Computed values

As2CaP (space group P-1), (1-10) surface by r2SCAN => E_surf 0.5 J/m2
BPbSc3 (space group Pm-3m), (210) surface by r2SCAN+rVV10 => E_surf 1.9 J/m2
Pt5Sc3 (space group P-62m), (21-31) surface by r2SCAN => E_surf 1.6 J/m2
Cd5Te4S (space group Imm2), (110) surface by r2SCAN+rVV10 => E_surf 0.5 J/m2
CuNdS3Sr (space group Pnma), (100) surface by r2SCAN => E_surf 0.8 J/m2
Sr2CuTeO6 (strontium copper tellurate) (space group I4/m), (101) surface by r2SCAN+U+rVV10 (remark: perhaps lowered by a distortion) => E_surf 1.3 J/m2
Nb2Ir (space group P42/mnm), (100) surface by r2SCAN+rVV10 => E_surf 3.1 J/m2
fcc elemental lead, (110) surface by r2SCAN+rVV10 => E_surf 0.5 J/m2 [experiment: Pb (fcc, Fm-3m): mean surface energy = 0.56 J/m²]
CuPrSe2 (space group P21/c), (001) surface by r2SCAN => E_surf 0.6 J/m2
In2Te (space group P-3m1), (0001) surface by r2SCAN+rVV10 => E_surf 0.5 J/m2
SSiTe (space group P21/c), (100) surface by r2SCAN+rVV10 => E_surf 0.1 J/m2
chalcopyrite zinc silicon diphosphide (space group I-42d), (100) surface by r2SCAN+rVV10 => E_surf 1.3 J/m2
WReB (space group Fmmm), (131) surface by r2SCAN => E_surf 2.9 J/m2
MgO2Sr (space group P3121), (01-11) surface by r2SCAN => E_surf 1.3 J/m2
GaTcTi (space group I4mm), (110) surface by r2SCAN => E_surf 2.2 J/m2
Sc3SeTe (space group P21/m), (10-1) surface by r2SCAN => E_surf 0.7 J/m2
Ba3MgNb2O9 (space group P-3m1), (01-11) surface by r2SCAN => E_surf 1.1 J/m2
BiNa3O4 (space group P2/c), (10-1) surface by r2SCAN => E_surf 0.6 J/m2
ScO2 (space group C2/m), (11-1) surface by r2SCAN => E_surf 1.0 J/m2
F2O12Sr3Ta4 (space group R-3m), (10-11) surface by r2SCAN (remark: may be polar) => E_surf 1.9 J/m2
PtTb2Zn (space group Fm-3m), (211) surface by r2SCAN => E_surf 1.2 J/m2
half-Heusler RhSbZr, (111) surface by r2SCAN+rVV10 (remark: may be polar) => E_surf 2.1 J/m2
N2NbY (space group Pnma), (110) surface by r2SCAN => E_surf 1.8 J/m2
Ca8Mg8(AsO4)7(SeO4)F8 (space group C2), (201) surface by r2SCAN (remark: perhaps lowered by a distortion) => E_surf 0.7 J/m2